Computed values

WC run on AlB2-type B2Hf, +2% axial strain in the [0001] direction finished: density of electronic states g(E) within roughly 0.2 eV on either side of the Fermi level = 0.101 states/eV per atom
MS0 run on AlAs2In4P3 (space group No. 44) finished: hole eff. mass (directional harmonic avg.) = 0.332 m_e
optB88-vdW run on L12 Ni3Sn, (001) in-plane biaxial strain of +0.5% (remark: doubtful: the average over energy may be far from the value at the Fermi level itself, and can even change the other way) finished: density of electronic states g(E) within roughly 0.2 eV on either side of the Fermi level = 0.736 states/eV per atom
r²SCAN run on V2O3 (space group C2/m) finished: density of electronic states g(E) within roughly 0.2 eV on either side of the Fermi level = 0.593 states/eV per atom
PBEsol run on CoF4Rb2 (space group No. 139), antiferromagnetic order between adjacent (110) planes finished: magnetic moment = 0.00 μB per atom
mTASK run on Cd6S2SeTe3 (space group No. 8), (001) in-plane biaxial strain of -2% finished: electron effective mass = 0.17 m_e
PET-OMAD-S (machine-learned potential) run on CsCl3 (space group R-3m) finished: volume = 46.8 Å³/atom
G0W0+BSE run on body-centered cubic Ar finished: ground-state direct-exciton binding energy = 2.550 eV, lowest bright exciton energy = 10.97 eV, index of refraction n at a wavelength of 589 nm accounting for electron-hole attraction = 1.307 [lab value: Ar (solid, Fm-3m): exciton binding energy 2.08 eV (20 K, n = 1 exciton, including central cell correction, vacuum ultraviolet reflectance), refractive index 1.29 (at 488 nm, 60 K)]